BaCuGe (P6₃/mmc) by HSE06 -> density of states within about 0.2 eV of the Fermi level 0.563 states/eV per atom
SrCuGe₃ (I4mm) by vdW-DF3-opt2 -> density of states within about 0.2 eV of the Fermi level 0.245 states/eV per atom
D022 NbPd₃, +1.8% shear strain between [110] and [001] by PBEsol -> density of states within about 0.2 eV of the Fermi level 0.467 states/eV per atom, mean Fermi velocity 4.573 10⁵ m/s, energy relative to the unstrained cell 1.852 meV/atom, shear stress 2.207 GPa
VMnF₆ (R3̄) by PBEsol (remark: not the ground state) -> density of states within about 0.2 eV of the Fermi level 0.994 states/eV per atom, spin polarisation near the Fermi level -81.42 %, shear modulus (Hill average) 19.68 GPa, Young's modulus (Hill average) 39.28 GPa, elastic constant C11 34.81 GPa, elastic constant C12 -13.80 GPa
Ca₂FeAgO₆ (R3̄), on the lattice of Sr2FeAgO6 by MS-PBEl -> density of states within about 0.2 eV of the Fermi level 0.361 states/eV per atom, spin polarisation near the Fermi level -2.15 %, largest spin moment on one atom 2.608 μB
WRh₆Sn (P4/mmm) by LAK -> density of states within about 0.2 eV of the Fermi level 0.563 states/eV per atom
Co₂Zn₂Ge (P3̄m1) by LDA -> density of states within about 0.2 eV of the Fermi level 0.604 states/eV per atom
Hf₂ZnN (P6₃/mmc), at 6 GPa by LDA -> density of states within about 0.2 eV of the Fermi level 0.421 states/eV per atom